Crystal  Symmetry  Method  Density of states within about 0.4 eV of the Fermi energy [states/eV per atom]  Spin polarization near EF [%]  Maximum spin magnetic moment on a single atom [Bohr magnetons]
cubic AuMn₂S₄  #227  optPBE-vdW  0.543  -64.86  2.365